Calculated properties

A nearest-neighbor F<sub>N</sub>–As<sub>N</sub> pair in wurtzite GaN (charge +1, spin 1/2, about C1 symmetry, nucleus: F with 3 Ga at 1.99 to 2.29 Å, part of the defect, 2.54 Å from the atom with the most spin) was studied in HSE06 (remark: this charge is never the stable one; in a test radical the isotropic part was over 25% off the all-electron value), where its smallest-magnitude principal value of the ¹⁹F hyperfine tensor equals 867 MHz, its principal value of A(¹⁹F) with the second-largest magnitude equals 870 MHz, its principal fluorine-19 hyperfine coupling of greatest magnitude equals 1169 MHz and its core-polarization contribution to the isotropic ¹⁹F hyperfine constant equals -50.3 MHz.
A nearest-neighbor F<sub>i</sub>–Ga<sub>In</sub> pair in cubic In<sub>2</sub>O<sub>3</sub> (charge 0, spin 1/2, on the In site with 6 O at a mean 2.18 Å, about C1 symmetry, nucleus: F with 2 In at 2.11 to 2.14 Å and 1 O at 2.34 Å, part of the defect, 2.34 Å from the atom with the most spin) was studied in HSE06 (remark: in a test radical the isotropic part was over 25% off the all-electron value), where its smallest-magnitude principal value of the ¹⁹F hyperfine tensor equals -4.14 MHz, its principal value of A(¹⁹F) with the second-largest magnitude equals -4.99 MHz, its principal fluorine-19 hyperfine coupling of greatest magnitude equals 303 MHz and its core-polarization contribution to the isotropic ¹⁹F hyperfine constant equals -69.8 MHz.
Within HSE06, a nearest-neighbor F<sub>O</sub>–C<sub>O</sub> pair in α-Al<sub>2</sub>O<sub>3</sub> in #167 (charge 0, spin 1/2, about C1 symmetry, nucleus: F with 2 Al at 1.84 to 1.90 Å, part of the defect, 2.71 Å from the atom with the most spin) (remark: in a test radical the isotropic part was over 25% off the all-electron value) is found to have a smallest-magnitude principal value of the ¹⁹F hyperfine tensor of 2.57 MHz, a principal value of A(¹⁹F) with the second-largest magnitude of -10.9 MHz, a principal fluorine-19 hyperfine coupling of greatest magnitude of -12.1 MHz and a core-polarization contribution to the isotropic ¹⁹F hyperfine constant of -0.67 MHz.
Within HSE06, a nearest-neighbor N<sub>O</sub>–F<sub>O</sub> pair in m-ZrO<sub>2</sub> (charge +1, spin 1/2, on the O site with 3 Zr at a mean 2.09 Å and the O site with 3 Zr at a mean 2.09 Å, about C1 symmetry, nucleus: F with 3 Zr at 2.17 to 2.35 Å, part of the defect, 2.6 Å from the atom with the most spin) (remark: this charge is never the stable one; in a test radical the isotropic part was over 25% off the all-electron value) is found to have a smallest-magnitude principal value of the ¹⁹F hyperfine tensor of -4.04 MHz, a principal value of A(¹⁹F) with the second-largest magnitude of -5.54 MHz, a principal fluorine-19 hyperfine coupling of greatest magnitude of -12.6 MHz and a core-polarization contribution to the isotropic ¹⁹F hyperfine constant of -0.48 MHz.
Within HSE06, a nearest-neighbor N<sub>O</sub>–F<sub>O</sub> pair in o-HfO<sub>2</sub> in #29 (charge -1, spin 1/2, on the O site with 3 Hf at a mean 2.10 Å and the O site with 4 Hf at a mean 2.18 Å, about C1 symmetry, nucleus: F with 3 Hf at 2.15 to 2.31 Å, part of the defect, 2.15 Å from the atom with the most spin) (remark: this charge is never the stable one; the electron may be partly the host's own; in a test radical the isotropic part was over 25% off the all-electron value) is found to have a smallest-magnitude principal value of the ¹⁹F hyperfine tensor of 6.18 MHz, a principal value of A(¹⁹F) with the second-largest magnitude of -7.20 MHz, a principal fluorine-19 hyperfine coupling of greatest magnitude of -8.90 MHz and a core-polarization contribution to the isotropic ¹⁹F hyperfine constant of -0.87 MHz.